DFT results

* CrWN2 (Cm), Al substituting for Cr, 1 in 8: hybrid DFT (HSE06) (remark: doubtful: it includes the strain energy of another functional's geometry) energy of substitution -0.33 eV
* rhombohedral Si₇CGe₆ (R3), substitutional Al impurity at the Si site (site 3 of 3), 1 out of 14: AM05 (remark: doubtful: it includes the strain energy of another functional's geometry) energy of substitution 0.80 eV
* BaRh3Ge2 (P6/mmm), Sr substituting for Ba, 1 in 6: optB86b-vdW (remark: doubtful: it includes the strain energy of another functional's geometry) energy of substitution -0.11 eV
* rhombohedral Ru₅Ni (R32), substitutional Cu impurity at the Ni site, 1 out of 4: DFT (PBEsol) energy of substitution 0.55 eV
* Mg6Ga5N (R-3c), Si substituting for Ga (10-fold site), 1 in 10: WC (remark: doubtful: it includes the strain energy of another functional's geometry) energy of substitution 0.57 eV
* hexagonal MgAg₆Bi (P-6m2), substitutional Au impurity at the Ag site (site 2 of 2), 1 out of 18: hybrid DFT (HSE06) energy of substitution -0.26 eV
* cubic Co₂FeAl (Fm-3m), substitutional Sn impurity at the Fe site, 1 out of 8: hybrid DFT (HSE06) (remark: doubtful: it includes the strain energy of another functional's geometry) energy of substitution 1.60 eV
* monoclinic La₃Pd₄Zn₄ (C2/m), substitutional Li impurity at the Pd site (next to 3 La and 6 Zn), 1 out of 12: BLYP (remark: doubtful: it includes the strain energy of another functional's geometry) energy of substitution 1.41 eV
* chalcopyrite-type ZGP, substitutional Nb impurity at the Ge site, 1 out of 8: hybrid DFT (HSE06) energy of substitution 0.59 eV
* padmaite (PdBiSe), substitutional Pt impurity at the Pd site, 1 out of 8: hybrid DFT (HSE06) energy of substitution 0.03 eV
* trigonal RuNiCu₈Al₂ (P3m1), substitutional Au impurity at the Ni site, 1 out of 4: hybrid DFT (HSE06) energy of substitution 0.30 eV
* monoclinic V₃CrMn (C2/c), substitutional Cd impurity at the Mn site, 1 out of 6: PET-OMat-S (machine-learned potential) energy of substitution 2.87 eV
* stannite-type copper zinc tin sulfide, substitutional Ag impurity at the Zn site, 1 out of 4: hybrid DFT (HSE06) (remark: doubtful: it includes the strain energy of another functional's geometry) energy of substitution 2.19 eV
* Hf3Si2 (P4/mbm), Pt substituting for Hf (4-fold site), 1 in 24: DFT (PBEsol) energy of substitution -0.06 eV
* kagome metal potassium vanadium antimonide, substitutional Ga impurity at the Sb site (6-fold site), 1 out of 15: hybrid DFT (HSE06) energy of substitution -0.25 eV
* triclinic GeBiTe₃ (P-1), substitutional Ga impurity at the Ge site, 1 out of 6: DFT (PBEsol) energy of substitution -0.35 eV
* tetragonal MgY₃Ag₄ (P4/mmm), substitutional Cu impurity at the Ag site, 1 out of 16: PET-OMat-S (machine-learned potential) energy of substitution 0.29 eV
* monoclinic YAg₅Al₇ (C2), substitutional Ga impurity at the Al site (next to 6 Ag, 7 Al and 1 Y), 1 out of 14: PET-OMAD-S (machine-learned potential) energy of substitution 0.00 eV
* orthorhombic Pd₅Si (Cmcm), substitutional Al impurity at the Si site, 1 out of 6: DFT (PBEsol) energy of substitution -0.20 eV
* monoclinic Sc₄PSe₂S (P2/m), substitutional I impurity at the S site, 1 out of 4: DFT (r2SCAN) energy of substitution 3.46 eV
* rhombohedral Na₄RuH₆ (R-3c), substitutional Rh impurity at the Ru site, 1 out of 4: SCAN (remark: doubtful: it includes the strain energy of another functional's geometry) energy of substitution 0.63 eV
* NbAuAl (P-6m2), Ge substituting for Al, 1 in 12: DFT (r2SCAN) energy of substitution 0.54 eV
* cubic Zr₆AuAg (Pm-3), substitutional Ni impurity at the Ag site, 1 out of 4: PET-OMat-S (machine-learned potential) energy of substitution -0.15 eV
* orthorhombic In₈N₃As₅ (Pmm2), substitutional P impurity at the As site (site 1 of 3), 1 out of 10: vdW-DF2 (remark: doubtful: it includes the strain energy of another functional's geometry) energy of substitution -0.03 eV
* rhombohedral ZnWF₆ (R-3), substitutional Cr impurity at the W site, 1 out of 4: DFT (r2SCAN) energy of substitution -7.16 eV
* gallium antimonide, substitutional Cu impurity at the Ga site, 1 out of 16: AM05 (remark: doubtful: it includes the strain energy of another functional's geometry) energy of substitution 0.68 eV
* rhombohedral Au₆CuIn₃ (R-3), substitutional Pd impurity at the Au site (next to 5 Au, 1 Cu and 5 In), 1 out of 24: hybrid DFT (HSE06) energy of substitution -0.74 eV
* monoclinic scandium monogermanide (C2/c), substitutional Sn impurity at the Ge site, 1 out of 14: WC (remark: doubtful: it includes the strain energy of another functional's geometry) energy of substitution 0.74 eV
* YCu3O4 (Pm-3n), F substituting for O, 1 in 16: SevenNet-l3i5 (machine-learned potential) energy of substitution -0.74 eV
* trigonal MgCd₃Se₂Te₂ (P3m1), substitutional As impurity at the Se site (site 1 of 4), 1 out of 12: DFT (PBEsol) energy of substitution 1.83 eV
* Be2CuGaS4 (I-42m), Si substituting for Ga, 1 in 4: DFT (PBEsol) energy of substitution 2.11 eV
* rhombohedral Li₇TaO₆ (R3), substitutional Se impurity at the O site (6-fold site), 1 out of 24: DFT (r2SCAN) energy of substitution 4.33 eV